First-principles data

1. rhombohedral V2Nb2SrO11 (space group R-3m): DFT (r2SCAN) formation energy -2.86 eV per atom
2. KScS2 (space group R-3m): r²SCAN shifted to the HSE06 gap onset of direct absorption at 1 per μm 3.71 eV, calculated onset above band gap 0.89 eV, onset of direct absorption at 10 per μm 3.80 eV, direct absorption at 589 nm 0.00 per μm, efficiency of an ideal solar cell 0.5 μm thick by direct absorption 0.4 %